Crystal	Space group	Functional	Shear modulus [GPa]	Young's modulus [GPa]	Poisson ratio	Density [g/cm³]	Hydrostatic bulk modulus [GPa]	Universal anisotropy index
C7H6BrN3O	#2	r²SCAN+rVV10	6.7	17.7	0.32	2.02	14.3	5.9
CaSc2Au4Al	#166	DFT-r2SCAN	29.7	78.4	0.32	9.95	64.4	1.3
Sn5Te6	#166	r²SCAN+rVV10	12.6	33.8	0.35	6.45	35.8	0.97
Ba4MnSn3O12	#229	r²SCAN+U	106	261	0.23	7.06	160	0.01
LaCo2SiC	#63	DFT-r2SCAN	83.6	209	0.25	6.93	138	0.34
CeSi5	Immm	DFT-r2SCAN	62.0	151	0.22	4.44	85.3	0.17
TiRhPdIn	#119	DFT-r2SCAN	54.7	149	0.36	9.76	176	3.3
Zr9In2Sn	P4/mmm	DFT-r2SCAN	52.2	134	0.28	7.28	102	1.2
Ca4SbNSe	Cmcm	r²SCAN+rVV10	37.9	92.4	0.22	3.64	54.8	0.25
Th2Al7	#55	DFT-r2SCAN	60.3	148	0.22	5.83	89.3	0.08
La2As4O9	#2	DFT-r2SCAN	21.9	53.3	0.22	4.83	23.5	2.8
Mg2InMoO6	P1	r²SCAN+U	77.8	201	0.29	5.31	162	0.12